DFT results

Q: What does transition-state theory on r2SCAN+rVV10 (no better than guessing on published processes) give for the initial uptake of (cyclopentadienyl)tris(dimethylamido)hafnium with no inhibitor on Cu(111) (bare) versus β-phase Si3N4(0001) terminated by OH at 6.0 per nm² and NH at 6.0 per nm² (precursor pressure at the surface 10 Pa) (remark: this method missed its lab check on sticking probabilities; first steps on ideal surfaces, not a film's selectivity; the slab has a lower form; this approach missed its lab check on selectivity; uptake on Cu(111) may be too high; uptake on hydroxylated Si3N4 may be too high)?
A: The log₁₀ of the uptake-rate ratio of Cu(111) to hydroxylated Si3N4 at 150 °C is 0.0, the log₁₀ of the uptake-rate ratio of Cu(111) to hydroxylated Si3N4 at 250 °C is -0.1 and the log₁₀ of the uptake-rate ratio of Cu(111) to hydroxylated Si3N4 at 350 °C is -0.8.